DFT results

1. SiH3OCH3 adsorbed on Si-terminated ZrSi2(021) (axes c < a < b): detailed balance with unit sticking on rev-vdW-DF2 (remark: this method missed its lab check on binding energies) log10 of the desorption rate constant in s⁻¹ at 200 °C 9.3, log10 of the desorption rate constant in s⁻¹ at 300 °C 10.9, log10 of the desorption rate constant in s⁻¹ at 400 °C 12.0
2. adsorbed N2 on Al-terminated NiAl(100): detailed balance with unit sticking on rev-vdW-DF2 (remark: this method missed its lab check on binding energies) log10 of the desorption rate constant in s⁻¹ at 200 °C 6.3, log10 of the desorption rate constant in s⁻¹ at 300 °C 8.1, log10 of the desorption rate constant in s⁻¹ at 400 °C 9.3
3. NO adsorbed on Al-terminated D023-ZrAl3(110): detailed balance with unit sticking on r2SCAN+rVV10//rev-vdW-DF2 (remark: the same calculation in rev-vdW-DF2 missed its lab check on binding energies; some starts fell apart, so it may be short-lived) log10 of the desorption rate constant in s⁻¹ at 200 °C -16.2, log10 of the desorption rate constant in s⁻¹ at 300 °C -10.3, log10 of the desorption rate constant in s⁻¹ at 400 °C -6.3
4. BH2OC(CH3)(CHC(CH3)(O)) surface species on Ir(100): detailed balance with unit sticking on rev-vdW-DF2 (remark: this method missed its lab check on binding energies; a bond is so stretched that an adsorbate may be little more than its pieces; a lower, chelated state may have been missed; some starts fell apart, so it may be short-lived) log10 of the desorption rate constant in s⁻¹ at 200 °C -6.3, log10 of the desorption rate constant in s⁻¹ at 300 °C -1.8, log10 of the desorption rate constant in s⁻¹ at 400 °C 1.2